{"formula": "orthorhombic GeNiZn", "sg": "Pmmm", "xc": "SevenNet-0 (machine-learned potential)", "GH [GPa]": 31.28, "isotropic Young's modulus in the Voigt–Reuss–Hill (VRH) scheme [GPa]": 85.90, "Poisson's ratio (Voigt–Reuss–Hill average)": 0.373, "speed of sound (longitudinal, polycrystalline) [km/s]": 4.640, "vt (polycrystal) [km/s]": 2.088, "Debye temperature ΘD from the average sound velocity [K]": 283.2}
{"formula": "rhombohedral AuCNb2", "sg": "R-3m", "case": "(10-10) biaxial strain, ε = +1.5%", "xc": "DFT (r2SCAN)", "remark": "without LO-TO splitting", "highest optical phonon frequency at Γ [1/cm]": 644}
{"formula": "Cs2YScS4", "sg": "P-3m1", "xc": "LDA (VWN)", "average electron effective mass [m_0]": 0.58}
{"formula": "TiAl2Si", "sg": "I-4m2", "xc": "OFR2", "V/N [Å³ per atom]": 15}
{"formula": "tetragonal AgGa2LaZn", "sg": "I-4m2", "xc": "DFT (r2SCAN)", "remark": "without LO-TO splitting", "highest optical phonon frequency at Γ [1/cm]": 216}
{"formula": "orthorhombic CHfN2Ti3", "sg": "Imm2", "xc": "MACE-MPA-0 (machine-learned potential)", "V/N [Å³ per atom]": 12}
{"formula": "Ta4Au", "sg": "Fmmm", "case": "-2% biaxial strain in the (010) plane", "xc": "EAM (force field)", "remark": "doubtful: it relaxed to a cell whose proportions differ from the given one's by over 8%", "lowest zone-center optical phonon frequency (negative if imaginary) [1/cm]": 25.21}
{"formula": "rhombohedral COTi2", "sg": "R3m", "xc": "revTPSS", "E_form [eV per atom]": -1.8}
{"formula": "hexagonal CdHfZn4", "sg": "P6/mmm", "xc": "rev-vdW-DF2", "remark": "doubtful: it includes the strain energy of another functional's geometry", "E_form [eV per atom]": -0.2}
{"formula": "RbKAuAs", "sg": "Ama2", "xc": "DFT (r2SCAN)", "remark": "without LO-TO splitting", "highest optical phonon frequency at Γ [1/cm]": 207}
{"formula": "cubic CuTi3", "sg": "Pm-3n", "xc": "EAM (force field)", "GH [GPa]": 26.42, "isotropic Young's modulus in the Voigt–Reuss–Hill (VRH) scheme [GPa]": 72.59, "c11 [GPa]": 210.4, "c12 [GPa]": 38.64, "c44 [GPa]": 8.54, "Poisson's ratio (Voigt–Reuss–Hill average)": 0.374}
{"formula": "tetragonal Al2GaIn2N5", "sg": "I-4m2", "xc": "DFT (r2SCAN)", "remark": "without LO-TO splitting", "highest optical phonon frequency at Γ [1/cm]": 738}
{"formula": "Co7Al", "sg": "Fm-3m", "case": "-1.5% uniaxial strain along [001]", "xc": "DFT (r2SCAN)", "theoretical energy gap [eV]": 0.0}
{"formula": "tetragonal CdCl4Cu2", "sg": "P-42m", "case": "at the lattice parameters of Cu2ZnCl4", "xc": "hybrid DFT (HSE06)", "theoretical energy gap [eV]": 2.6}
{"formula": "rhombohedral Bi2MgTe4", "sg": "R-3m", "xc": "BEEF-vdW", "E_form [eV per atom]": -0.4}
{"formula": "GaAl2Sb3", "sg": "P3m1", "case": "at 4 GPa", "xc": "hybrid DFT (HSE06)", "theoretical direct band gap [eV]": 1.503}